DFT results

formula  space group  case  method  remark  result
ZrRhZnIn  F-43m, cubic  neutral v_Zn, calculated in a cell of 32 atoms  r²SCAN+SOC  -  density of states within about 0.4 eV of the Fermi energy 0.482 states/eV per atom
wolframite-type magnesium molybdate  P2/c, monoclinic  Cr_Mo, 1 of 4 replaced  DFT-PBEsol  -  substitutional energy 2.0 eV
InSb3Se6(010)  P21/m, monoclinic  thickness t = 8.2 Å  HSEsol  -  theoretical VBM–CBM gap 1.6 eV
Y2HfGa2  P4/mbm  (100) surface, 18.2 Å film  DFT-r2SCAN  -  theoretical VBM–CBM gap 0.0 eV
NbW3Se7Te  P3m1, trigonal  S_Se (site 4 of 7), 1 of 21 replaced  r²SCAN+D3(BJ)  -  density of states within about 0.4 eV of the Fermi energy 0.265 states/eV per atom
HgZn2S3(110)  P21, monoclinic  thickness t = 11.4 Å  HISS  -  theoretical E_g^dir 3.076 eV
Ca2PbI6  P-31m, trigonal  -  r²SCAN+D3(BJ)  -  ΔH_f -1.7 eV atom⁻¹
Sc3Au2Cu(110)  P4/mmm, tetragonal  thickness t = 7.0 Å  BLYP  -  density of states within about 0.2 eV of the Fermi energy 0.944 states/eV per atom
GdNi2Pd2In  Imm2, orthorhombic  -  DFT-r2SCAN  -  ΔH_f -0.5 eV atom⁻¹
La4Se3SO4  Cm, monoclinic  -  SevenNet-l3i5 (machine-learned potential)  -  polycrystalline transverse sound velocity 2.337 km s⁻¹; Debye temperature (elastic) 283.7 K
NbW2Mo  Immm, orthorhombic  -  DFT-PBEsol  -  Debye temperature (elastic) 389.4 K
D019 Fe3Ge  P63/mmc  (10-11) surface, 15.1 Å film  DFT-r2SCAN  -  total magnetic moment per atom 2.0 Bohr magnetons per atom
Ba3Sr2Nb4O15  P3m1, trigonal  -  N12  doubtful: it includes the strain energy of another functional's geometry  mixing enthalpy with respect to P-3m1 Ba5Nb4O15 and P-3m1 Sr5Nb4O15 8.455 meV atom⁻¹
Y2RuF2(101)  I4/mmm, tetragonal  thickness t = 13.5 Å  DFT-r2SCAN  doubtful  density of states within about 0.2 eV of the Fermi energy 0.376 states/eV per atom
stannite Cu2CdSnTe4  -  Sr_Cd, 1 of 4 replaced  DFT-r2SCAN  doubtful  substitutional energy -1.7 eV
Rb4IrO4  C2/m, monoclinic  -  SOGGA  -  maximum atom-resolved spin moment 1.583 Bohr magnetons
BaAgBiTe3(010)  P21/m, monoclinic  thickness t = 6.8 Å  PET-OMat-S+D3(BJ) (machine-learned potential)  -  surface energy 0.6 J/m2
Nb4Sn3  I4/mmm  (101) surface, 10.6 Å film  rev-vdW-DF2  -  theoretical VBM–CBM gap 0.0 eV
W6Si3C2N  P2, monoclinic  -  DFT-HSE06  -  theoretical VBM–CBM gap 0.0 eV
La3LuO6  R-3, rhombohedral  neutral La_Lu (site 1 of 2), 40-atom supercell, elemental reference states  DFT (LDA)  doubtful: it includes the strain energy of another functional's geometry  formation energy 0.1 eV
Zr4AlC3  P63/mmc  neutral C vacancy (site 1 of 2), 48-atom cell, from the pure elements  PET-OMat-S (machine-learned potential)  -  formation energy 1.5 eV
Sc5Ge3  Fmmm  neutral H interstitial, 32-atom cell  DFT-HSE06  -  density of states within about 0.4 eV of the Fermi energy 0.699 states/eV per atom
ScTiNi4Al2  Amm2, orthorhombic  -  SevenNet-0 (machine-learned potential)  -  atomic volume 14 Å³/atom
PtPdAuBi  F-43m, cubic  -  DFT-HSE06  doubtful  density of states within about 0.4 eV of the Fermi energy 0.304 states/eV per atom
KLiPdCl6  P312, trigonal  neutral Ar_i, 27-atom supercell, elemental reference states  DFT-r2SCAN  -  formation energy 0.4 eV
Pt4Se3SO16  Imm2, orthorhombic  -  DFT-r2SCAN  -  reciprocal of the direction-averaged inverse hole effective mass 2.652 m_0
HfRhNiZn(100)  I-4m2, tetragonal  thickness t = 4.0 Å  DFT-r2SCAN  -  density of states within about 0.2 eV of the Fermi energy 0.651 states/eV per atom
CdSn5Te6  C2/m, monoclinic  Sb_Sn (site 1 of 3), 1 of 15 replaced  SevenNet-0 (machine-learned potential)  -  substitutional energy 0.5 eV
TiMnO4  P2/c  (001) surface, 7.3 Å film  LDA+U+SOC  not the ground state  total magnetic moment per atom 0.5 Bohr magnetons per atom
LaAuZn2(001)  Cmcm, orthorhombic  thickness t = 10.1 Å  r²SCAN+D3(BJ)-ATM  doubtful: it includes the strain energy of another functional's geometry  surface energy 1.3 J/m2
LaScPt2O8  P-1  -  DFT-r2SCAN  -  mass density 7.068 g/cm3; average nearest-neighbour interatomic distance 1.829 Å; lattice parameter a 4.642 Å; unit-cell parameter b 5.820 Å; c-axis length 6.663 Å; average nearest-neighbor distance around La (CN = 8) 2.630 Å
AcSCl(110)  F-43m, cubic  thickness t = 22.1 Å  r²SCAN+rVV10  -  surface energy 0.6 J/m2